First-principles data

reduced-density amorphous InGaZnO4 (ρ = 5.53 g cm⁻³), In atom (with a share of the trapped electrons; neighbours O at 2.14, 2.20, 2.20 and 2.47 Å; nearest metal Ga at 2.60 Å; 1.71 Å from the defect) at an O vacancy (charge 0; the missing O was bonded to 1 In and 2 Ga; nearest metals Ga at 1.5 Å, In at 1.7 Å, Ga at 2.5 Å, Zn at 3.3 Å and In at 3.4 Å)
functional: r2SCAN ΔSCF
remark: not checked against measurements; a learned potential made the glass
indium 3d core-level binding energy minus its mean value in the film without defects: -0.28 eV